An ordered monolayer of the sulfonic acid C8H18O3S (R-SO3H → RSO3* + ½ H2, R = octyl) on pristine (100) face of TiN (3.2 molecules per nm², 2 per cell) was studied in optB88-vdW on rev-vdW-DF2 geometries (remark: not checked against measurements; noisy by about 0.05 eV), where its φ (uncoated substrate) equals 3.19 eV.
The reaction O-Sn(tBu)(NMe2)2* + NH3 → O-Sn(tBu)(NH2)(NMe2)* + HNMe2 (co-reactant's ligand exchange; following O-H* + Sn(tBu)(NMe2)3 → O-Sn(tBu)(NMe2)2* + HNMe2; the grafted Sn is bonded to one O of the surface) on α-cristobalite SiO₂(101) with a single-silanol density of 4.9 nm⁻² (1.63 nm² cell) was studied in r²SCAN+rVV10, where its lower limit of the transition-state imaginary vibrational frequency equals 425 cm⁻¹.
gaseous TaO2(OH) (name: hydroxodioxotantalum) was studied in binary-encounter-Bethe (BEB) theory on G0W0 levels//ωB97X-D3(BJ) (remark: not checked against measurements), where its electron-impact total ionization cross section (TICS) at 12 eV equals 0.202 Å², its electron-impact total ionization cross section (TICS) at 15 eV equals 1.41 Å², its electron-impact total ionization cross section (TICS) at 20 eV equals 3.57 Å², its electron-impact total ionization cross section (TICS) at 30 eV equals 6.49 Å², its electron-impact total ionization cross section (TICS) at 50 eV equals 9.14 Å² and its electron-impact total ionization cross section (TICS) at 70 eV equals 10.0 Å².
substitutional Ga on the As site near the interface of Al₂O₃ on cation-terminated In₀.₅Ga₀.₅As(001) (8.0 Å into the In0.5Ga0.5As from interface 1, the upper cation-terminated (001) face of In0.5Ga0.5As against Al2O3, at a site bonded to 2 Ga + 2 In) was studied in HSE06 (remark: one site in one model), where its net magnetic moment (spin only) in charge state -2 equals 0.00 μB, its minimum bond length at the Ga atom (Ga–Ga bond), charge state -2 equals 2.384 angstrom and its net atomic charge on the Ga atom from IAO population analysis, charge state -2 equals -0.46 e.